First-principles data

Q: What does HSE06 give for C on O's site with added H near the interface of amorphous SiO2 on amorphous InGaZnO4 (model 2) (1.9 Å into the amorphous InGaZnO4 from interface 1) (remark: one site in one model; includes a wider rearrangement of the stack; an unsure charge correction; the passivant doesn't stay bonded at the defect; its depth differs with its charge; not checked against measurements)?
A: The binding energy versus interstitial H 5.0 Å into amorphous InGaZnO4, positive if bound, p-type limit with EF at the a-InGaZnO4 VBM is 0.34 eV and the binding energy relative to interstitial H 5.0 Å into amorphous InGaZnO4, bound positive, Fermi level at the amorphous InGaZnO4 conduction band edge is 0.34 eV.